DFT results

[r²SCAN] tetragonal Ba2In3GaAl4 (space group #115): barium 5d density of states at the Fermi energy per eV per barium atom = 0.18, indium 5s density of states at the Fermi energy per eV per indium atom = 0.024, indium 5p density of states at the Fermi energy per eV per indium atom = 0.18, gallium 4s density of states at the Fermi energy per eV per gallium atom = 0.079, gallium 4p density of states at the Fermi energy per eV per gallium atom = 0.20, aluminum 3p density of states at the Fermi energy per eV per aluminum atom = 0.16
[r²SCAN] PdCuAuIn (space group F-43m): palladium 4d density of states at the Fermi energy per eV per palladium atom = 0.24, copper 3d density of states at the Fermi energy per eV per copper atom = 0.11, gold 5d density of states at the Fermi energy per eV per gold atom = 0.084, indium 5s density of states at the Fermi energy per eV per indium atom = 0.090, indium 5p density of states at the Fermi energy per eV per indium atom = 0.44
[r²SCAN] La2GeSi3 (space group Imm2): lanthanum 5d density of states at the Fermi energy per eV per lanthanum atom = 0.50, lanthanum 4f density of states at the Fermi energy per eV per lanthanum atom = 0.15, germanium 4s density of states at the Fermi energy per eV per germanium atom = 0.12, germanium 4p density of states at the Fermi energy per eV per germanium atom = 0.23, silicon 3p density of states at the Fermi energy per eV per silicon atom = 0.22
[r²SCAN] Ni5Si3 (space group Cmmm): nickel 3d density of states at the Fermi energy per eV per nickel atom = 0.43, silicon 3p density of states at the Fermi energy per eV per silicon atom = 0.24
[r²SCAN] hexagonal LaAlSi (space group #187): lanthanum 5d density of states at the Fermi energy per eV per lanthanum atom = 0.28, lanthanum 4f density of states at the Fermi energy per eV per lanthanum atom = 0.072, aluminum 3p density of states at the Fermi energy per eV per aluminum atom = 0.14, silicon 3p density of states at the Fermi energy per eV per silicon atom = 0.080
[r²SCAN] monoclinic Pd5Cu2Au5 (space group #12): palladium 4d density of states at the Fermi energy per eV per palladium atom = 0.50, copper 3d density of states at the Fermi energy per eV per copper atom = 0.13, gold 5d density of states at the Fermi energy per eV per gold atom = 0.13
[r²SCAN] triclinic CrPd6Pt2 (space group #2): chromium 3d density of states at the Fermi energy per eV per chromium atom = 1.43, palladium 4d density of states at the Fermi energy per eV per palladium atom = 1.27, platinum 5d density of states at the Fermi energy per eV per platinum atom = 1.47
[r²SCAN] tetragonal SmCu2Sn2 (space group #129): samarium 5d density of states at the Fermi energy per eV per samarium atom = 0.52, copper 3d density of states at the Fermi energy per eV per copper atom = 0.095, tin 5s density of states at the Fermi energy per eV per tin atom = 0.051, tin 5p density of states at the Fermi energy per eV per tin atom = 0.30
[r²SCAN] La2PdSi3 (space group Imm2): lanthanum 5d density of states at the Fermi energy per eV per lanthanum atom = 0.60, lanthanum 4f density of states at the Fermi energy per eV per lanthanum atom = 0.061, palladium 4d density of states at the Fermi energy per eV per palladium atom = 0.15, silicon 3p density of states at the Fermi energy per eV per silicon atom = 0.16
[r2SCAN+rVV10] rhombohedral Rb3U3NpS8 (space group #166): uranium 6d density of states at the Fermi energy per eV per uranium atom = 0.15, uranium 5f density of states at the Fermi energy per eV per uranium atom = 0.78, neptunium 6d density of states at the Fermi energy per eV per neptunium atom = 0.12, neptunium 5f density of states at the Fermi energy per eV per neptunium atom = 0.099, sulfur 3p density of states at the Fermi energy per eV per sulfur atom = 0.049
[r²SCAN] SrPdGe (space group P21/c): strontium 4d density of states at the Fermi energy per eV per strontium atom = 0.20, palladium 4d density of states at the Fermi energy per eV per palladium atom = 0.14, germanium 4s density of states at the Fermi energy per eV per germanium atom = 0.026, germanium 4p density of states at the Fermi energy per eV per germanium atom = 0.31
[r2SCAN+rVV10] rhombohedral ordered Y2Se0.25S0.75 (space group #166): yttrium 4d density of states at the Fermi energy per eV per yttrium atom = 0.72, selenium 4p density of states at the Fermi energy per eV per selenium atom = 0.061, sulfur 3p density of states at the Fermi energy per eV per sulfur atom = 0.056